## RuAsSe (space group Pc)
r²SCAN+rVV10 results
magnetization M: 0.0 Bohr magnetons per atom

## barium hexatitanate (space group C2/m)
r²SCANh results
magnetization M: 0.0 Bohr magnetons per atom

## PtTe (space group P6_3/mmc)
PBEsol results
magnetization M: 0.0 Bohr magnetons per atom

## CsSnBi (space group C222_1)
r²SCANh results
magnetization M: 0.0 Bohr magnetons per atom

## Sr7Ru3O13 (space group P4/mmm)
r2SCAN results
remark: the magnetic order is undecided
magnetization M: 0.3 Bohr magnetons per atom

## Pd2PtAl6 (space group P-3m1)
r2SCAN results
magnetization M: 0.0 Bohr magnetons per atom

## LiSr4Mg7ON7 (space group P3m1)
r2SCAN results
magnetization M: 0.0 Bohr magnetons per atom

## C29H4 (space group P-1)
r2SCAN results
magnetization M: 0.0 Bohr magnetons per atom